DFT results

InGeGaTe3 (space group P3m1), neutral Te monovacancy (V_Te) (next to 3 Ga and 3 In), 24-atom cell, from the pure elements by DFT-LDA (remark: doubtful: it includes the strain energy of another functional's geometry) => energy of formation 1.6 eV
HfRhPdSn (space group F-43m), neutral Sn vacancy, 32-atom cell, from the pure elements by DFT (PBEsol) => energy of formation 2.3 eV
NbW2AlN4 (space group Pm), neutral N monovacancy (V_N) (site 2 of 4), 32-atom cell, from the pure elements by PET-OMAD-S (machine-learned potential) => energy of formation 2.2 eV
SrZn3Ga (space group I4mm), neutral O interstitial defect (O_i), 25-atom cell, from the pure elements by WC (remark: doubtful: it includes the strain energy of another functional's geometry) => energy of formation -3.4 eV
HgZn5Te6 (space group P3m1), neutral Te monovacancy (V_Te) (site 4 of 6), 36-atom cell, from the pure elements by DFT (PBEsol) => energy of formation 1.4 eV
ScMnAl (space group Imma), neutral Sc on the Mn site (Sc_Mn), 36-atom cell, from the pure elements by DFT (PBEsol) (remark: doubtful: the cells may be in different spin or electronic states, so their differences needn't come from the stated change) => energy of formation 0.5 eV
LaYSc6 (space group P-6m2), neutral Sc monovacancy (V_Sc) (site 2 of 2), 24-atom cell, from the pure elements by MS0 (remark: doubtful: it includes the strain energy of another functional's geometry) => energy of formation 1.4 eV
RhPO5 (space group C2/c), neutral O monovacancy (V_O) (site 2 of 3), 28-atom cell, from the pure elements by DFT (PBEsol) => energy of formation 1.9 eV
Ba4BiSe2 (space group I41/amd), neutral Bi monovacancy (V_Bi), 28-atom cell, from the pure elements by hybrid DFT (HSE06) (remark: doubtful: it includes the strain energy of another functional's geometry) => energy of formation 3.6 eV
Ba2Sr3In5Sn (space group P-6m2), neutral Sr monovacancy (V_Sr) (14-fold site), 33-atom cell, from the pure elements by hybrid DFT (HSE06) (remark: doubtful: it includes the strain energy of another functional's geometry) => energy of formation 1.2 eV
NiCu (space group P63/mmc), neutral Cu vacancy, 36-atom cell, Cu-rich by DFT (r2SCAN) => energy of formation 1.3 eV
calcium carbonate (space group P-1), neutral Ca monovacancy (V_Ca), 30-atom cell, from the pure elements by DFT (r2SCAN) => energy of formation 10.5 eV
Ag2HfCl6, neutral Ag monovacancy (V_Ag) in a sheet, 36-atom cell, from the pure elements by DFT (r2SCAN) => energy of formation 1.2 eV
Ti2AlC (space group R-3m), neutral C monovacancy (V_C), 28-atom cell, from the pure elements by PET-OMAD-S (machine-learned potential) => energy of formation 3.0 eV
Zr2PtSi2 (space group Immm), neutral Pt-on-Si antisite, 35-atom cell, from the pure elements by r2SCAN+SOC (remark: doubtful: it includes the strain energy of another functional's geometry) => energy of formation 0.4 eV
Ba5Pd2Au (space group Fmmm), neutral Pd monovacancy (V_Pd), 32-atom cell, from the pure elements by MACE-MPA-0 (machine-learned potential) => energy of formation 1.5 eV
ordered TiW0.5Mo0.5Te4 (space group Pmm2), neutral Li interstitial defect (Li_i), 24-atom cell, from the pure elements by PET-MAD-S 1.6 (machine-learned potential) (remark: doubtful: it includes the strain energy of another functional's geometry) => energy of formation -1.3 eV
RbSnCl2I (space group P-1), neutral native Rb interstitial (Rb_i), 30-atom cell, from the pure elements by hybrid DFT (HSE06) => energy of formation -0.6 eV
La3AgAl3Ge2 (space group P31m), neutral Al vacancy, 27-atom cell, from the pure elements by DFT (PBEsol) => energy of formation 1.2 eV
In4P2AsSb (space group Pm), neutral Sb-on-In antisite (site 7 of 8), 32-atom cell, from the pure elements by BEEF-vdW (remark: doubtful: it includes the strain energy of another functional's geometry) => energy of formation 1.7 eV
BaIrNiAs2 (space group I-4m2), neutral native Ni interstitial (Ni_i), 25-atom cell, from the pure elements by OFR2 (remark: doubtful: it includes the strain energy of another functional's geometry) => energy of formation 0.8 eV
TiPd8 (space group I4/mmm), neutral N interstitial defect (N_i), 27-atom cell, Pd-rich by DFT (r2SCAN) => energy of formation 0.7 eV
TiPt3Si3Ge (space group Pm), neutral Ge on the Si site (Ge_Si) (next to 5 Pt, 2 Si and 1 Ti), 32-atom cell, from the pure elements by r2SCAN+SOC (remark: doubtful: it includes the strain energy of another functional's geometry) => energy of formation 0.5 eV
Sr3ScIn12 (space group P4/mmm), neutral Sc on the Sr site (Sc_Sr) (site 2 of 2), 32-atom cell, from the pure elements by r2SCAN+SOC (remark: doubtful: it includes the strain energy of another functional's geometry) => energy of formation 0.2 eV
Hf2Se3 (space group P21/m), neutral Hf vacancy (site 1 of 2), 30-atom cell, Se-rich by hybrid DFT (HSE06) (remark: doubtful: it includes the strain energy of another functional's geometry) => energy of formation -1.6 eV
BaAlSnH (space group P3m1), neutral Ba vacancy, 36-atom cell, from the pure elements by DFT-LDA (remark: doubtful: it includes the strain energy of another functional's geometry) => energy of formation 4.7 eV
In5Ga2AsSb6 (space group P1), neutral Sb monovacancy (V_Sb) (site 1 of 6), 28-atom cell, from the pure elements by SG4 (remark: doubtful: it includes the strain energy of another functional's geometry) => energy of formation 2.5 eV
MgPt6Sn (space group P4/mmm), neutral Mg on the Sn site (Mg_Sn), 32-atom cell, from the pure elements by MS0 (remark: doubtful: it includes the strain energy of another functional's geometry) => energy of formation -0.6 eV
Ba2CdSe2F2 (space group P-4m2), neutral Ba monovacancy (V_Ba), 28-atom cell, from the pure elements by vdW-DF (remark: doubtful: it includes the strain energy of another functional's geometry) => energy of formation 7.6 eV
SrLa3Rh8 (space group R3m), neutral La vacancy (next to 4 La and 12 Rh), 36-atom cell, from the pure elements by DFT (PBEsol) => energy of formation 3.3 eV
La3Y2LuO9 (space group P3m1), neutral Y monovacancy (V_Y) (site 2 of 2), 45-atom cell, from the pure elements by DFT (r2SCAN) => energy of formation 13.3 eV
Zr3Ti3NiSb2 (space group P31m), neutral Ni-on-Sb antisite, 27-atom cell, from the pure elements by DFT (r2SCAN) => energy of formation 2.2 eV